Crystal & Symmetry & Case & Method & (+1/0) CTL above the VBM [eV] & (+1/0) CTL below the CBM [eV] \\
\hline
As$_2$O$_5$ & No. 92 & S on the O site ($\mathrm{S_{O}}$), site multiplicity 8, Wyckoff letter b, coordinates 0.02, 0.76, 0.67 & r2SCAN with HSE06 band edges & 1.28 & 2.41 \\